Calculated properties

compound, space group, method, electron work function [eV], measured
tetragonal SiTi2(101), "I4/mcm, no. 140", r²SCAN, 3.57, -
corundum-type dititanium trioxide(0001), -, r²SCAN, 3.37, "Ti2O3 (R-3c): work function = 3.9 eV (single crystal, (10-12) face, UHV cleaved)"